With HSE06+D3(BJ), we obtain for H2ScBr5 (P1) (remark: doubtful) a hole mass (harmonic mean over directions) of 2.139 m_e. Calculations on ordered AgI0.25Cl0.75 (Pm-3m) with r2SCAN meta-GGA yield a hole mass (harmonic mean over directions) of 0.479 m_e, a highest zone-centre vibration of the computed cell of 156.7 cm⁻¹ and an energy of mixing from AgCl and AgI in the Fm-3m structure of 19.88 meV/atom. Calculations on KLiMgS2 (I-4m2) with TM yield a hole mass (harmonic mean over directions) of 1.162 m_e. With DFT-LDA, we obtain for K2SrPb2Se4 (C2/m) (remark: doubtful) a hole mass (harmonic mean over directions) of 1.000 m_e.